Simulation summary

antimony telluride (Sb2Te3) [#12] was studied in G₀W₀@r2SCAN (with r2SCAN's spin-orbit coupling added), where its computed lowest direct G₀W₀ quasiparticle gap including SOC equals 0.57 eV and its lowest direct bandgap relative to the fundamental bandgap (one-shot GW with spin-orbit interaction) equals 0.07 eV.
Within G₀W₀@r2SCAN (with r2SCAN's spin-orbit coupling added), Ag2MgSiTe4 [I-4] is found to have a computed lowest direct G₀W₀ quasiparticle gap including SOC of 1.80 eV and a lowest direct bandgap relative to the fundamental bandgap (one-shot GW with spin-orbit interaction) of 0.00 eV.
GeICl3 [#11] was studied in G₀W₀@r2SCAN (with r2SCAN's spin-orbit coupling added), where its computed lowest direct G₀W₀ quasiparticle gap including SOC equals 5.70 eV and its lowest direct bandgap relative to the fundamental bandgap (one-shot GW with spin-orbit interaction) equals 0.03 eV.
Within G₀W₀@r2SCAN (with r2SCAN's spin-orbit coupling added), SrSCl [Immm] is found to have a computed lowest direct G₀W₀ quasiparticle gap including SOC of 4.69 eV and a lowest direct bandgap relative to the fundamental bandgap (one-shot GW with spin-orbit interaction) of 0.28 eV.
Within G₀W₀@r2SCAN (with r2SCAN's spin-orbit coupling added), Ba3Zn5In2O11 [#216] is found to have a computed lowest direct G₀W₀ quasiparticle gap including SOC of 3.82 eV and a lowest direct bandgap relative to the fundamental bandgap (one-shot GW with spin-orbit interaction) of 0.00 eV.
Na2O2·8H2O [C2/c] was studied in G₀W₀@r2SCAN, where its computed lowest direct G₀W₀ quasiparticle gap including SOC equals 7.41 eV and its lowest direct bandgap relative to the fundamental bandgap (one-shot GW with spin-orbit interaction) equals 0.01 eV.
BaBS3 [#1] was studied in G₀W₀@r2SCAN (with r2SCAN's spin-orbit coupling added), where its computed lowest direct G₀W₀ quasiparticle gap including SOC equals 3.21 eV and its lowest direct bandgap relative to the fundamental bandgap (one-shot GW with spin-orbit interaction) equals 0.03 eV.
SrCa2O3 [#164] was studied in G₀W₀@r2SCAN (with r2SCAN's spin-orbit coupling added), where its computed lowest direct G₀W₀ quasiparticle gap including SOC equals 6.32 eV and its lowest direct bandgap relative to the fundamental bandgap (one-shot GW with spin-orbit interaction) equals 0.33 eV.
Rb2AgNbSe4 [#70] was studied in G₀W₀@r2SCAN (with r2SCAN's spin-orbit coupling added), where its computed lowest direct G₀W₀ quasiparticle gap including SOC equals 3.21 eV and its lowest direct bandgap relative to the fundamental bandgap (one-shot GW with spin-orbit interaction) equals 0.07 eV.
LaAsS [#62] was studied in G₀W₀@r2SCAN (with r2SCAN's spin-orbit coupling added), where its computed lowest direct G₀W₀ quasiparticle gap including SOC equals 0.73 eV and its lowest direct bandgap relative to the fundamental bandgap (one-shot GW with spin-orbit interaction) equals 0.04 eV.
Within G₀W₀@r2SCAN (with r2SCAN's spin-orbit coupling added), TlIn3Se4 [#97] is found to have a computed lowest direct G₀W₀ quasiparticle gap including SOC of 1.07 eV and a lowest direct bandgap relative to the fundamental bandgap (one-shot GW with spin-orbit interaction) of 0.00 eV.
Within G₀W₀@r2SCAN, magnesium boron nitride (Mg3BN3) [#123] is found to have a computed lowest direct G₀W₀ quasiparticle gap including SOC of 2.14 eV and a lowest direct bandgap relative to the fundamental bandgap (one-shot GW with spin-orbit interaction) of 0.23 eV.
Within G₀W₀@r2SCAN (with r2SCAN's spin-orbit coupling added), Ba2Sn3O8 [C2/m] is found to have a computed lowest direct G₀W₀ quasiparticle gap including SOC of 4.99 eV and a lowest direct bandgap relative to the fundamental bandgap (one-shot GW with spin-orbit interaction) of 0.56 eV.
BiIn2GaS6 [#11] was studied in G₀W₀@r2SCAN (with r2SCAN's spin-orbit coupling added), where its computed lowest direct G₀W₀ quasiparticle gap including SOC equals 2.65 eV and its lowest direct bandgap relative to the fundamental bandgap (one-shot GW with spin-orbit interaction) equals 0.06 eV.
Within G₀W₀@r2SCAN (with r2SCAN's spin-orbit coupling added), c-hafnium oxide is found to have a computed lowest direct G₀W₀ quasiparticle gap including SOC of 5.84 eV and a lowest direct bandgap relative to the fundamental bandgap (one-shot GW with spin-orbit interaction) of 0.00 eV.
MgAl2SiN4 [#7] was studied in G₀W₀@r2SCAN, where its computed lowest direct G₀W₀ quasiparticle gap including SOC equals 6.23 eV and its lowest direct bandgap relative to the fundamental bandgap (one-shot GW with spin-orbit interaction) equals 0.05 eV.
Zn3BeS4 [#160] was studied in G₀W₀@r2SCAN (with r2SCAN's spin-orbit coupling added), where its computed lowest direct G₀W₀ quasiparticle gap including SOC equals 4.22 eV and its lowest direct bandgap relative to the fundamental bandgap (one-shot GW with spin-orbit interaction) equals 0.00 eV.
Within G₀W₀@r2SCAN (with r2SCAN's spin-orbit coupling added), Pb2Ti3O8 [C2/m] is found to have a computed lowest direct G₀W₀ quasiparticle gap including SOC of 3.35 eV and a lowest direct bandgap relative to the fundamental bandgap (one-shot GW with spin-orbit interaction) of 0.21 eV.
Within G₀W₀@r2SCAN (with r2SCAN's spin-orbit coupling added), Ag2CdSiTe2Se2 [#5] is found to have a computed lowest direct G₀W₀ quasiparticle gap including SOC of 1.29 eV and a lowest direct bandgap relative to the fundamental bandgap (one-shot GW with spin-orbit interaction) of 0.00 eV.
Within G₀W₀@r2SCAN (with r2SCAN's spin-orbit coupling added), In2GeSe [#122] is found to have a computed lowest direct G₀W₀ quasiparticle gap including SOC of 0.32 eV and a lowest direct bandgap relative to the fundamental bandgap (one-shot GW with spin-orbit interaction) of 0.00 eV.
Within G₀W₀@r2SCAN (with r2SCAN's spin-orbit coupling added), ZrSnO4 [#13] is found to have a computed lowest direct G₀W₀ quasiparticle gap including SOC of 5.80 eV and a lowest direct bandgap relative to the fundamental bandgap (one-shot GW with spin-orbit interaction) of 0.09 eV.
Within G₀W₀@r2SCAN (with r2SCAN's spin-orbit coupling added), NaLiZnTe2 [#156] is found to have a computed lowest direct G₀W₀ quasiparticle gap including SOC of 2.18 eV and a lowest direct bandgap relative to the fundamental bandgap (one-shot GW with spin-orbit interaction) of 0.00 eV.
Within G₀W₀@r2SCAN (with r2SCAN's spin-orbit coupling added), Sb4Se3S3 [#11] is found to have a computed lowest direct G₀W₀ quasiparticle gap including SOC of 1.66 eV and a lowest direct bandgap relative to the fundamental bandgap (one-shot GW with spin-orbit interaction) of 0.12 eV.
P4S6 [P21/c] was studied in G₀W₀@r2SCAN, where its computed lowest direct G₀W₀ quasiparticle gap including SOC equals 3.74 eV and its lowest direct bandgap relative to the fundamental bandgap (one-shot GW with spin-orbit interaction) equals 0.12 eV.
CuAu-ordered GaAlAs2 [#115] was studied in G₀W₀@r2SCAN (with r2SCAN's spin-orbit coupling added), where its computed lowest direct G₀W₀ quasiparticle gap including SOC equals 2.11 eV and its lowest direct bandgap relative to the fundamental bandgap (one-shot GW with spin-orbit interaction) equals 0.08 eV.
2H-silver indium oxide [#194] was studied in G₀W₀@r2SCAN (with r2SCAN's spin-orbit coupling added), where its computed lowest direct G₀W₀ quasiparticle gap including SOC equals 2.67 eV and its lowest direct bandgap relative to the fundamental bandgap (one-shot GW with spin-orbit interaction) equals 0.91 eV.
Cd4BeTe5 [#82] was studied in G₀W₀@r2SCAN (with r2SCAN's spin-orbit coupling added), where its computed lowest direct G₀W₀ quasiparticle gap including SOC equals 1.96 eV and its lowest direct bandgap relative to the fundamental bandgap (one-shot GW with spin-orbit interaction) equals 0.00 eV.
BiGa2Se4 [P4/nnc] was studied in G₀W₀@r2SCAN (with r2SCAN's spin-orbit coupling added), where its computed lowest direct G₀W₀ quasiparticle gap including SOC equals 2.54 eV and its lowest direct bandgap relative to the fundamental bandgap (one-shot GW with spin-orbit interaction) equals 0.14 eV.
HfSn2O6 [#58] was studied in G₀W₀@r2SCAN (with r2SCAN's spin-orbit coupling added), where its computed lowest direct G₀W₀ quasiparticle gap including SOC equals 4.22 eV and its lowest direct bandgap relative to the fundamental bandgap (one-shot GW with spin-orbit interaction) equals 0.00 eV.
CdAlSbS [#29] was studied in G₀W₀@r2SCAN (with r2SCAN's spin-orbit coupling added), where its computed lowest direct G₀W₀ quasiparticle gap including SOC equals 2.04 eV and its lowest direct bandgap relative to the fundamental bandgap (one-shot GW with spin-orbit interaction) equals 0.00 eV.
Within G₀W₀@r2SCAN (with r2SCAN's spin-orbit coupling added), Hg2CdS3 [Cc] is found to have a computed lowest direct G₀W₀ quasiparticle gap including SOC of 0.80 eV and a lowest direct bandgap relative to the fundamental bandgap (one-shot GW with spin-orbit interaction) of 0.00 eV.
α-SnS [Pnma] was studied in G₀W₀@r2SCAN (with r2SCAN's spin-orbit coupling added), where its computed lowest direct G₀W₀ quasiparticle gap including SOC equals 1.67 eV and its lowest direct bandgap relative to the fundamental bandgap (one-shot GW with spin-orbit interaction) equals 0.31 eV.